Simulation summary

NaAs4O6At (space group P6/mmm); r2SCAN+rVV10; average electron effective mass 0.47 m_0
IrF4 (space group Cmce); HSE; calculated electronic band gap 1.73 eV